DFT results

| crystal | space group | functional | volume [Å³/atom] |
|---|---|---|---|
| LaTi2ScO6 | Cm, No. 8 | PBEsol | 12 |